First-principles data

[r²SCAN] BeSiP2 (I-42d): electronic dielectric permittivity ε_el (r2SCAN meta-GGA) = 8.67
[r²SCAN] B1 Ni1 O3 (No. 148): magnetization M = 0.20 μ_B/atom
[r²SCAN] B2 Nb1 Ta1(100) (No. 38): surface energy γ = 3.48 J/m²
[r²SCAN+rVV10] Al1 Cu4 Ga3 Te8 (No. 81): density = 5.81 g/cm³, energy above the lowest-energy combination of other phases = 0 meV per atom, cohesive energy E_c = 3.41 eV per atom
[r²SCAN] Ca1 Hg1 O14 Ta3 Tl3 (No. 166): electronic dielectric permittivity ε_el (r2SCAN meta-GGA) = 6.04
[r²SCAN] Nb4 S4 Ti1 (No. 8): compression modulus = 131 GPa
[r²SCAN] N8 Sr2 Zr5 (No. 8), interstitial helium (He_i): net cell magnetic moment change ΔM for one added He atom = 0.00 Bohr magnetons
[r²SCAN+U] Co1 Mg1 O2 (No. 83): magnetization M = 0.00 μ_B/atom
[r²SCAN+U] Mg1 O5 V2 (No. 63): site magnetic moment (max.) = 0.70 Bohr magnetons, magnetization = 0.00 T, energy change from FM to the most stable non-FM ordering = -3 meV per magnetic atom
[r²SCAN+rVV10] Ca1 H1 In8 Sc7 Te16 (No. 1), no spin: density = 5.77 g/cm³, cohesive energy E_c = 3.83 eV per atom, Fermi-level density of states = 0.171 per eV per atom
[r²SCAN] Cd1 Hf1 O3 (No. 62): modulus of rigidity = 86 GPa, Young's modulus = 223 GPa
[r²SCAN] Eu1 Ga1 Ge1 Rh1 (No. 62) (remark: the magnetic order is undecided): site magnetic moment (max.) = 6.74 Bohr magnetons, magnetization = 0.00 T, magnitude of the spin polarization at the Fermi level = 0.00 %, energy change from FM to the most stable non-FM ordering = -3 meV per magnetic atom